Computed values

wurtzite CdTe (P63mc), (11-20) surface, 9.2 Å film; PBE (remark: doubtful: it includes the strain energy of another functional's geometry); surface energy σ 0.16 J/m²
Ta2O5 (Pmmn), (010) surface, 19.7 Å film; PBEsol (remark: doubtful: it includes the strain energy of another functional's geometry); surface energy σ 0.86 J/m²
ZrTiSi4 (Amm2), (010) surface, 5.4 Å film; PBEsol; surface energy σ 2.24 J/m²
Co2Ru (#12), (100) surface plane, 9.0 Å film; SevenNet-l3i5 (machine-learned potential); surface energy σ 2.94 J/m²